First-principles data

## GeN8Si2Sn3 (space group Pm)
PET-OMAD-S (machine-learned potential) results
enthalpy of formation: -0.25 eV/atom